{"compound": "TiN on CdZnTe2(001)", "method": "r2SCAN with HSE06 band edges", "remark": "this method failed a lab check: a barrier's change between two contacts on one III–V crystal; this method failed a lab check: a barrier's change between two nitrides or other such compounds on Si or Ge", "barrier height ΦBn [eV]": 0.58, "barrier height ΦBp [eV]": 0.89}
{"compound": "tetragonal Hf2Ge (101)/tetragonal CaHCl (001) interface", "method": "r2SCAN+rVV10 with HSE06 band edges", "remark": "this method failed a lab check: a barrier's change between two metals on one substrate", "barrier height ΦBn [eV]": 0.82, "barrier height ΦBp [eV]": 4.11}
{"compound": "Pm-3m ZrRh3(100) on C2/c NdB3O6(10-1)", "method": "r2SCAN+rVV10 with HSE06 band edges", "remark": "this method failed a lab check: a barrier's change between two metals on one substrate; 4f levels left out", "barrier height ΦBn [eV]": 3.33, "barrier height ΦBp [eV]": 4.12}
{"compound": "Nb on 4H-SiC(000-1)", "method": "r2SCAN with HSE06 band edges", "remark": "this method failed its lab check", "barrier height ΦBn [eV]": 0.88, "barrier height ΦBp [eV]": 2.25}
{"compound": "Co (0001) in contact with C (001) (diamond type)", "method": "r2SCAN+rVV10 with HSE06 band edges", "barrier height ΦBn [eV]": 4.29}
{"compound": "body-centered cubic Nb (100)/orthorhombic Si2CN4 (100) interface", "method": "r2SCAN+rVV10 with HSE06 band edges", "remark": "this method failed a lab check: a barrier's change between two metals on one substrate", "barrier height ΦBn [eV]": 2.87, "barrier height ΦBp [eV]": 2.89}
{"compound": "Si (100) covered by CoSi2, with segregated Zr", "method": "r2SCAN with HSE06 band edges", "remark": "this method failed its lab check", "barrier height ΦBn [eV]": 0.36, "barrier height ΦBp [eV]": 0.76}
{"compound": "Cmcm ScGe(010) on F-43m BeTe(110)", "method": "r2SCAN+rVV10 with HSE06 band edges", "remark": "this method failed a lab check: a barrier's change between two metals on one substrate", "barrier height ΦBn [eV]": 1.23, "barrier height ΦBp [eV]": 1.15}
{"compound": "Ti on GaN(0001)", "measured": "Ti on GaN: Schottky barrier for electrons 0.57 eV ((0001) face, laterally homogeneous, image-force corrected, I/V), Schottky barrier for holes 2.3 eV (p-type, chemically cleaned, air-exposed, SXPS)", "method": "r2SCAN with HSE06 band edges", "remark": "this method failed its lab check", "barrier height ΦBn [eV]": 0.59, "barrier height ΦBp [eV]": 2.57}
{"compound": "hexagonal Zr5Si3 (10-10)/hexagonal WSe2 (0001) interface", "method": "r2SCAN+rVV10 with HSE06 band edges", "remark": "this method failed a lab check: a barrier's change between two metals on one substrate", "barrier height ΦBn [eV]": 0.49, "barrier height ΦBp [eV]": 0.92}
{"compound": "Si (100) covered by ErSi, with segregated C", "method": "r2SCAN with HSE06 band edges", "remark": "this method failed its lab check; 4f levels left out", "barrier height ΦBn [eV]": 0.43, "barrier height ΦBp [eV]": 0.69}
{"compound": "AlGaSb2 (110) covered by V3Rh", "method": "r2SCAN with HSE06 band edges", "remark": "this method failed its lab check", "barrier height ΦBn [eV]": 0.34, "barrier height ΦBp [eV]": 0.51}
{"compound": "RhTe2/single-layer WSe2 contact", "method": "r2SCAN+rVV10 with HSE06 band edges", "remark": "this method failed a lab check: a barrier's change between two contacts, against spectra", "barrier height ΦBn [eV]": 1.261, "barrier height ΦBp [eV]": 0.489}
{"compound": "interface between TiC(111) and 4H-SiC(0001)", "method": "HSE06", "remark": "the cell has a built-in field; an idealized interface; the same calculation in r2SCAN failed its lab check on Si and Ge", "barrier height for electrons (ΦB,n) [eV]": 1.27, "hole Schottky barrier height [eV]": 1.87}
{"compound": "P-3m1 Ta2C(01-11) on Pnma Sn2S3(001)", "method": "r2SCAN+rVV10 with HSE06 band edges", "remark": "this method failed a lab check: a barrier's change between two metals on one substrate", "barrier height ΦBn [eV]": 0.77, "barrier height ΦBp [eV]": 0.46}
{"compound": "amorphous La0.6Zr0.4O1.7 in contact with GaN", "method": "r2SCAN with hybrid band edges", "remark": "a learned potential made the glass; this method failed a lab check: barrier for electrons", "barrier height for electrons going from the semiconductor to the insulator [eV]": 1.711}